Simulation summary

## a single Mo adatom on Cu(100) with a quarter monolayer of N
transition-state theory on r²SCAN+rVV10 results
remark: not checked against measurements; the search for paths was incomplete; the adatom is metastable, as it's lower once it enters or rearranges the surface; the added element's arrangement is assumed; the prefactor is assumed, and may be tenfold off
rate per path of hopping in the easiest direction (25 °C): 4.3e-09 s⁻¹
rate per path of hopping in the easiest direction (100 °C): 9.6e-05 s⁻¹
rate per path of hopping in the easiest direction (250 °C): 9.5 s⁻¹
rate per path of hopping in the easiest direction (400 °C): 5900 s⁻¹